First-principles data

At the optB88-vdW level, the Sn(Si) defect in monoclinic HfSi₂O₆ (space group C2/c, No. 15) (25% Sn) shows a computed widest band gap in the vicinity of the Fermi level of 3.983 eV and a computed HOMO-LUMO gap of 3.983 eV.
According to r2SCAN+SOC, the Tl(In) defect in tetragonal In₂Ba₃O₆ (space group I4/mmm, No. 139) (1 in 6) (remark: doubtful: it includes the strain energy of another functional's geometry) has a substitution energy E_sub of 2.68 eV.
At the SCAN+rVV10 level, tetragonal Ga₅AlIrCa (space group P4mm, No. 99) shows a density of states within about 0.4 eV of the Fermi energy of 0.336 states/eV per atom.
According to HSE06, a (010) slab of monoclinic GaNbO₄ (gallium orthoniobate) (space group P2/c, No. 13) (16.7 Å film) has an E_vac − E_VBM of 8.44 eV.